Computed values

Crystal; Symmetry; System; Functional; Result
Pb2 S3 Sn1; I4/mmm; under uniaxial strain of +0.75% in the [001] direction; SCAN; "strain energy 0.601 meV per atom; axial stress under uniaxial loading (tensile positive) 1.029 GPa"
ordered Al2Mg0.5Zn0.5O4; F-43m; -2% (111) biaxial strain; PBE; "strain energy 10.92 meV per atom; average in-plane stress (σxx + σyy)/2 (tensile > 0) -8.889 GPa"
ordered InSe0.5S0.5; R3m; [1-100]–[0001] shear strain: +3.38%; LDA; "strain energy 1.512 meV per atom; stress in shear 0.561 GPa"
Bi1 Nb6 Sb1; Pm-3; [001]–[110] shear strain: +1.5%; PET-MAD-S 1.6 (machine-learned potential); "strain energy 0.918 meV per atom; stress in shear 1.053 GPa"
CdHgTe2; P3m1; -3% uniaxial strain along [11-20], other dimensions held; PBEsol; "strain energy 6.293 meV per atom; axial stress under uniaxial loading (tensile positive) -1.916 GPa"
ordered BiSbTe1.5Se1.5; -; free-standing 2D crystal, biaxially strained in plane by -0.8%; PET-OMat-S (machine-learned potential); "strain energy 0.802 meV per atom; mean in-plane 2D stress (positive = tensile) -0.516 N/m"
Ca1 H2 O2; -; free-standing 2D crystal, biaxially strained in plane by +0.75%; MACE-MPA-0 (machine-learned potential); "strain energy 0.452 meV per atom; mean in-plane 2D stress (positive = tensile) 0.421 N/m"
B2 Co1 Ni3; C2; -1.2% (100) biaxial strain; MACE-MPA-0 (machine-learned potential); "strain energy 2.950 meV per atom; average in-plane stress (σxx + σyy)/2 (tensile > 0) -4.502 GPa"